DFT results

r²SCAN-D4//ωB97X-D3(BJ) predicts that the gas-phase dissociative electron attachment e⁻ + NHtBu → NtBu⁻ + H (parent molecule: tert-butylaminyl radical) (remark: not checked against measurements) has a thermodynamic threshold (T = 0 K) of 3.29 eV.
PBE0-D3(BJ)//ωB97X-D3(BJ) predicts that the SnF₂(OH)⁻ + OH channel of dissociative attachment to SnF₂(OH)₂ in the gas phase (remark: not checked against measurements) has a thermodynamic threshold (T = 0 K) of -0.09 eV.
B2GP-PLYP-D3(BJ)//ωB97X-D3(BJ) gives the gas-phase dissociative ionization e⁻ + MoCp(CO)3 → Mo(CO)3⁺ + Cp + 2 e⁻ (remark: not checked against measurements) a thermodynamic threshold (T = 0 K) of 12.30 eV.
PBE0-D3(BJ)//ωB97X-D3(BJ) predicts that the gas-phase dissociative electron attachment e⁻ + MoCp(CO)2 → MoCp(CO)⁻ + CO (remark: not checked against measurements; a ground state's spin is unsure) has a thermodynamic threshold (T = 0 K) of 1.44 eV.
CCSD(T)//ωB97X-D3(BJ) gives dissociative electron ionisation of an isolated BrNO molecule giving neutral NBr, O⁺ and 2 outgoing electrons (remark: not checked against measurements) a thermodynamic threshold (T = 0 K) of 18.93 eV.
CCSD(T)//ωB97X-D3(BJ) predicts that the gas-phase dissociative ionization e⁻ + GeMeBr2 → GeMeBr + Br⁺ + 2 e⁻ (remark: not checked against measurements) has a thermodynamic threshold (T = 0 K) of 13.67 eV.
B2GP-PLYP-D3(BJ)//ωB97X-D3(BJ) gives the gas-phase dissociative electron attachment e⁻ + HfCpH2 → HfH2⁻ + Cp (remark: not checked against measurements; spin-contaminated) a thermodynamic threshold (T = 0 K) of 4.47 eV.
B2GP-PLYP-D3(BJ)//ωB97X-D3(BJ) gives dissociative electron attachment to gas-phase TaF(OH) forming OH⁻ and TaF (remark: not checked against measurements; a ground state's spin is unsure; spin-contaminated) a thermodynamic threshold (T = 0 K) of 3.83 eV.
ωB97M-V//ωB97X-D3(BJ) predicts that the gas-phase dissociative electron attachment e⁻ + InF(NH2)2 → InF(NH2) + NH2⁻ (remark: not checked against measurements) has a thermodynamic threshold (T = 0 K) of 2.33 eV.
PBE0-D3(BJ)//ωB97X-D3(BJ) predicts that the gas-phase dissociative electron attachment e⁻ + Ta(NEtMe)2 → Ta(NEtMe) + NEtMe⁻ (remark: not checked against measurements) has a thermodynamic threshold (T = 0 K) of 3.40 eV.
PBE0-D3(BJ)//ωB97X-D3(BJ) gives the VF₄ + F⁻ channel of DEA to gaseous VF₅ (remark: not checked against measurements; a structure keeps a stray imaginary mode) a thermodynamic threshold (T = 0 K) of -0.70 eV.
ωB97M-V//ωB97X-D3(BJ) predicts that the gas-phase dissociative ionization e⁻ + AlMe3(OH2) → AlMe3 + H2O⁺ + 2 e⁻ (remark: not checked against measurements) has a thermodynamic threshold (T = 0 K) of 13.13 eV.
B2GP-PLYP-D3(BJ)//ωB97X-D3(BJ) predicts that the CoH₂ + F⁻ channel of DEA to gaseous CoH₂F (remark: not checked against measurements; a ground state's spin is unsure; a species has a lower, rearranged form) has a thermodynamic threshold (T = 0 K) of -0.01 eV.
B2GP-PLYP-D3(BJ)//ωB97X-D3(BJ) gives the gas-phase dissociative electron attachment e⁻ + SCl3 → SCl2 + Cl⁻ (remark: not checked against measurements) a thermodynamic threshold (T = 0 K) of -2.81 eV.
ωB97M-V//ωB97X-D3(BJ) predicts that the SiF₃O⁻ + SiF₃ channel of dissociative attachment to (SiF₃)₂O in the gas phase (parent molecule: hexafluorodisiloxane) (remark: not checked against measurements) has a thermodynamic threshold (T = 0 K) of 2.04 eV.
PBE0-D3(BJ)//ωB97X-D3(BJ) predicts that the AsO₂⁻ + OH channel of dissociative attachment to AsO₂(OH) in the gas phase (remark: not checked against measurements) has a thermodynamic threshold (T = 0 K) of -0.32 eV.